Simulation summary

At the r2SCAN+rVV10 level, tricarbonyl(trimethylenemethane)ruthenium adsorbed on ruthenium (0001) surface with an ordered (2×2) oxygen adlayer in hcp hollows at 1/4 monolayer coverage (1.01 nm² periodic slab model) shows a min. d(Ru···Ru) between adsorbate and surface of 2.71 Å.